- fluorite CoSi<sub>2</sub> Σ11 (113)[1-10] symmetric tilt boundary with Sn replacing Si, 1.07 at/nm² of solute: DFT (r2SCAN) (remark: not checked against measurements) E<sub>seg</sub> (best site, relative to the matching site in bulk CoSi<sub>2</sub>, negative if bound) -0.94 eV